{"formula": "Zn4S3O", "sg": "Cm", "xc": "DFT (PBEsol)", "shortest O–neighbor distance in the first coordination shell [Å]": 2.008, "longest O–X distance (X = first-shell neighbor) [Å]": 2.114}
{"formula": "InGa3O6", "sg": "Cm", "xc": "DFT (PBE)", "shortest O–neighbor distance in the first coordination shell [Å]": 1.874, "longest O–X distance (X = first-shell neighbor) [Å]": 2.173}
{"formula": "PdCo2NiO4", "sg": "P2/m", "xc": "DFT (PBE)", "shortest O–neighbor distance in the first coordination shell [Å]": 1.868, "longest O–X distance (X = first-shell neighbor) [Å]": 1.972}
{"formula": "gamma-TaNO", "xc": "DFT (PBEsol)", "shortest O–neighbor distance in the first coordination shell [Å]": 1.912, "longest O–X distance (X = first-shell neighbor) [Å]": 1.978}
{"formula": "KBiZr2O6", "sg": "C2/m", "xc": "DFT (PBE)", "shortest O–neighbor distance in the first coordination shell [Å]": 1.904, "longest O–X distance (X = first-shell neighbor) [Å]": 2.109}
{"formula": "BaSrZrTiO6", "sg": "Pmm2", "case": "+3% biaxial strain in the (001) plane", "xc": "DFT (r2SCAN)", "remark": "doubtful", "shortest O–neighbor distance in the first coordination shell [Å]": 1.813}
{"formula": "HAlO2", "case": "sheet", "xc": "DFT (PBEsol)", "remark": "doubtful", "shortest O–neighbor distance in the first coordination shell [Å]": 0.975}
{"formula": "LiCo2O4", "sg": "P2/m", "xc": "DFT (PBE)", "shortest O–neighbor distance in the first coordination shell [Å]": 1.883, "longest O–X distance (X = first-shell neighbor) [Å]": 2.143}
{"formula": "LiNbO3-type LiTaO3", "case": "+2.4% biaxial strain in the (11-20) plane, other dimensions held", "xc": "DFT (PBEsol)", "remark": "doubtful", "shortest O–neighbor distance in the first coordination shell [Å]": 1.901}
{"formula": "InSc3O6", "sg": "Cm", "xc": "DFT (PBE)", "shortest O–neighbor distance in the first coordination shell [Å]": 1.997, "longest O–X distance (X = first-shell neighbor) [Å]": 2.447}
{"formula": "Ta3VO10", "sg": "Pm", "xc": "DFT (r2SCAN)", "shortest O–neighbor distance in the first coordination shell [Å]": 1.604, "longest O–X distance (X = first-shell neighbor) [Å]": 2.192}
{"formula": "KHAs2O6", "sg": "P21/c", "xc": "DFT (PBE)", "shortest O–neighbor distance in the first coordination shell [Å]": 1.009, "longest O–X distance (X = first-shell neighbor) [Å]": 1.930}